DFT results

According to r²SCAN, MgZrRh<sub>2</sub> (space group P4/mmm, no. 123) has a total magnetic moment per atom of 0.0 μB per atom.
According to HSEsol, BiTeOF<sub>7</sub> (space group P-1, no. 2) has a total magnetic moment per atom of 0.0 μB per atom.
According to r²SCAN, Rh7Sn (space group Fm-3m) has a total magnetic moment per atom of 0.0 μB per atom.
At the r²SCAN level, α-cristobalite SiO2 (space group P41212) shows a total magnetic moment per atom of 0.0 μB per atom.
At the r²SCAN level, CaPbScTaO<sub>6</sub> (space group R3, no. 146) shows a total magnetic moment per atom of 0.0 μB per atom.
According to r2SCANh, LaAsS (space group Pnma, no. 62) has a total magnetic moment per atom of 0.0 μB per atom.
At the r2SCAN+rVV10 level, cubic Mg<sub>2</sub>Sn shows a total magnetic moment per atom of 0.0 μB per atom.
At the r2SCAN+rVV10 level, BiCuS2 (space group Pnma) shows a total magnetic moment per atom of 0.0 μB per atom.
According to r²SCAN, Ni<sub>9</sub>CuZn<sub>8</sub>TlTe<sub>2</sub> (space group I-4m2, no. 119) (remark: the magnetic order is undecided) has a total magnetic moment per atom of 0.0 μB per atom.
At the r²SCAN level, Ni<sub>3</sub>IrO<sub>8</sub> (space group P2/m, no. 10) shows a total magnetic moment per atom of 0.2 μB per atom.
According to r2SCAN+rVV10, Mg3CdB16 (space group Pm) has a total magnetic moment per atom of 0.0 μB per atom.
At the r2SCAN+rVV10 level, In<sub>2</sub>SbTe (space group R3m, no. 160) shows a total magnetic moment per atom of 0.0 μB per atom.
According to r²SCAN, La3Ga3Mo2O12 (space group P1) has a total magnetic moment per atom of 0.2 μB per atom.
According to r²SCAN, AgZn<sub>6</sub>AlTe<sub>2</sub>S<sub>6</sub> (space group Cm, no. 8) has a total magnetic moment per atom of 0.0 μB per atom.
According to HSE, Li2GaBS4 (space group I-4) has a total magnetic moment per atom of 0.0 μB per atom.
At the r²SCAN level, RbCu<sub>2</sub>TaS<sub>4</sub> (space group C2/m, no. 12) shows a total magnetic moment per atom of 0.0 μB per atom.
According to r2SCAN+rVV10, Cs<sub>5</sub>As<sub>3</sub>O<sub>10</sub> (space group C2/c, no. 15) has a total magnetic moment per atom of 0.0 μB per atom.
At the HSE level, LiCu<sub>2</sub>AsSe<sub>4</sub> (space group I-4, no. 82) shows a total magnetic moment per atom of 0.0 μB per atom.
According to r²SCAN, Pt<sub>6</sub>B (space group C2/c, no. 15) has a total magnetic moment per atom of 0.0 μB per atom.
At the r²SCAN level, Sn<sub>5</sub>O(AsO<sub>4</sub>)<sub>6</sub> (space group R-3, no. 148) shows a total magnetic moment per atom of 0.0 μB per atom.
At the r²SCAN level, K<sub>2</sub>VO<sub>3</sub> (space group Cmce, no. 64) shows a total magnetic moment per atom of 0.0 μB per atom.
At the r2SCAN+rVV10 level, AuRh<sub>2</sub>S<sub>4</sub> (space group P-3m1, no. 164) shows a total magnetic moment per atom of 0.0 μB per atom.
According to r2SCAN+rVV10, RbBa6SrBi3Te3 (space group R3) has a total magnetic moment per atom of 0.0 μB per atom.
According to r2SCAN+rVV10, HfV<sub>2</sub>MoO<sub>10</sub> (space group Pmn2<sub>1</sub>, no. 31) has a total magnetic moment per atom of 0.0 μB per atom.
At the r²SCAN level, HfNI (space group R-3m) shows a total magnetic moment per atom of 0.0 μB per atom.
At the r2SCAN+rVV10 level, Mg4SnGe11Se24 (space group P312) shows a total magnetic moment per atom of 0.0 μB per atom.
At the r2SCAN+D4 level, GaTe (space group Cmc21) shows a total magnetic moment per atom of 0.0 μB per atom.
According to PBE0, ThB2O5 (space group P321) has a total magnetic moment per atom of 0.0 μB per atom.
According to GGA-PBEsol, Pt<sub>4</sub>CdTlB<sub>2</sub> (space group I-42m, no. 121) has a total magnetic moment per atom of 0.0 μB per atom.
According to r²SCAN, Ra<sub>2</sub>Zr<sub>6</sub>N<sub>9</sub> (space group P-1, no. 2) has a total magnetic moment per atom of 0.0 μB per atom.
At the r²SCAN level, Y<sub>3</sub>ScAl<sub>4</sub>O<sub>12</sub> (space group Pm, no. 6) shows a total magnetic moment per atom of 0.0 μB per atom.
According to r2SCAN+U, MgV<sub>2</sub>O<sub>4</sub> (space group I4<sub>1</sub>/a, no. 88) has a total magnetic moment per atom of 0.0 μB per atom.